First-principles data

Calculations on ordered LiSr0.25Ca0.75AlN2 (#1) with r²SCAN yield a high-frequency dielectric constant ε∞ (r2SCAN) of 4.86.

With r²SCAN, we obtain for the (012) surface of Mn4Rh6O19 (P-1) a workfunction of 5.79 eV.

With r²SCAN, we obtain for the (001) surface of BaHfZrOs3PtAl2 (Pmmn) a workfunction of 2.24 eV.

Calculations on Zr2AlN (P63/mmc) (compare: mixture) with BEEF-vdW yield a formation energy calculated with the BEEF-vdW functional of -1.056 eV atom⁻¹, a formation energy uncertainty from the BEEF-vdW ensemble of 0.131 eV atom⁻¹, an uncertainty in the energy above the competing-phase mixture of 32 meV per atom and an ensemble probability of stability against decomposition into its competing phases of 11 %.

Calculations on Pu2C3-type Y2C3 with r²SCAN yield a crystallographic density Dx of 5.07 g/cc, an E_hull (compound itself excluded from the hull) of 70 meV per atom, a cohesive energy (E_coh) of 6.61 eV atom⁻¹ and an electronic density of states at the Fermi level N(EF) of 0.24 per eV per atom. In experiments on it, the density is 5.09 g/cm³ (Pu2C3 type, X-ray density; prepared at 70 kbar, 1300 C, X-ray diffraction).

Calculations on VWSb (#129) with r²SCAN yield a largest local moment of 0.67 μB, a net magnetization of 0.00 T, an abs(P(EF)) of 0.00 % and an energetic preference for ferromagnetism over the lowest-lying alternative ordering of -7 meV per magnetic atom.

Calculations on ScSiTe (#129) (nonmagnetic calculation) with r²SCAN yield an E_f of -0.78 eV atom⁻¹.

With r2SCAN+U+rVV10, we obtain for CuPd(NO3)4 (P21) an incompressibility of 16 GPa.

With r2SCAN+rVV10, we obtain for BaLa2Se4 (#122) a cell volume per atom of 28.3 A^3/atom.

With r2SCAN+rVV10, we obtain for smithsonite (ZnCO3) an E_f of -1.62 eV atom⁻¹. In the lab, ZnCO3 (R-3c) shows a formation enthalpy of -192.9 kcal/mol (298 K).

Calculations on LiPbZnTaO6 (R3) with r2SCAN+rVV10 yield an E_f of -2.09 eV atom⁻¹.

With r2SCAN+rVV10, we obtain for Ag3BiF6 (#14) a DOS effective mass of electrons mde of 3.55 m_0, a hole DOS mass of 3.85 m_0, a minimum interband spacing to the next-higher band over near-edge electron states of 0.15 eV, an electron effective mass in the lightest direction of 1.72 m_0, a maximum directional electron effective mass of 3.69 m_0 and a splitting between the spin-up and spin-down conduction band minima of 0.00 eV.

Calculations on the (203) surface plane of K16Hg5Te8 (#123) with r2SCAN+rVV10 (remark: may be polar) yield a specific surface energy of 0.32 J/m².

With r2SCAN+rVV10, against HSE06's band edges, we obtain for interstitial H in AgCu9Be5Si5Te20 (I-4) an ionisation energy of the defect's deepest level with respect to the closer band edge of 0.30 eV, a position of the defect's donor level below E_CBM of 0.91 eV, an acceptor ionization energy of 0.30 eV and an E_f(H_i⁺, EF = E_VBM) of 1.37 eV.

Calculations on CuZn7Ta16O48 (C2/m) with r2SCANh yield a crystallographic density Dx of 8.47 g/cc and an E_hull (compound itself excluded from the hull) of 10 meV per atom.

With r²SCAN, we obtain for Hf4TiN4 (#87) an E_f of -1.71 eV atom⁻¹.

With r²SCAN, we obtain for the (010) surface plane of LaCu3 (#63) a specific surface energy of 0.65 J/m².

Calculations on Lu6Nb6C11 (#12) with r²SCAN yield a crystallographic density Dx of 9.53 g/cc, an E_hull (compound itself excluded from the hull) of 143 meV per atom, a cohesive energy (E_coh) of 6.98 eV atom⁻¹ and an electronic density of states at the Fermi level N(EF) of 0.36 per eV per atom.

Calculations on 2H-WS2 with r2SCAN+D4 yield a theoretical energy gap of 1.18 eV. Measurements on it find a band gap of 1.35 eV (indirect, bulk).

Calculations on the (113) surface of HfPt5Sn (P4/mmm) with LDA yield a workfunction of 5.30 eV.

Calculations on Sn3O4F4 (P-4m2) with r²SCAN yield a high-frequency dielectric constant ε∞ (r2SCAN) of 3.16.

With HSE06 with spin-orbit coupling where it matters, over all directions, we obtain for Ba2Ge3SiO10 (C2/m) a conduction-band effective mass of 0.36 m_0.

Calculations on CuGeAsTe (#160) with r2SCAN+rVV10 yield an E_f of -0.04 eV atom⁻¹.

With r²SCAN, we obtain for Cu3As5TeO18 (#150) an E_f of -1.10 eV atom⁻¹.